* KAsH in C2/m, #12: HSE06 calculated smallest direct gap 1.01 eV, calculated fundamental gap including spin–orbit effects 0.85 eV